First-principles data

## HfMoO4 (space group I41/amd)
PET-OMat-S (machine-learned potential) results
remark: without LO-TO splitting
ω_max(Γ): 682 1/cm

## Al3AuSi2Y3 (space group P-62m), (10-10) facet, 6.0 Å film
DFT (LDA) results
electron work function: 3.22 eV

## Mg2Si (space group Fm-3m), (311) facet, 17.2 Å film
DFT-HSE06 results
ionization potential (IP): 3.96 eV

## As2Cr (space group Cmc21), (010) facet, 11.3 Å film
DFT (LDA) results
electron work function: 4.99 eV

## Ta2RuAl3 (space group P63/mmc)
rev-vdW-DF2 results
electronic density of states near the Fermi level (within about 0.4 eV): 0.646 states/eV per atom

## Ba2HgAsSb (space group P21/m), (010) surface, 9.4 Å film
MACE-MPA-0+D3(BJ) (machine-learned potential) results
surface energy: 0.75 J/m^2

## Mo4NbW (space group Cmm2), (100) facet, 6.3 Å film
rev-vdW-DF2 results
remark: doubtful: it includes the strain energy of another functional's geometry
surface energy: 3.59 J/m^2

## Mg3S2Se (space group Cc), (010) facet, 12.2 Å film
HISS results
conduction band minimum below the vacuum level: 2.86 eV